Computed values

Calculations on rhombohedral KLuS$_{2}$ (space group R$\bar{3}$m) with r2SCAN shifted to the HSE06 gap yield a refractive index at 589 nm (E ⊥ c) of 2.28 and a n$_{c}$(589 nm) of 2.16.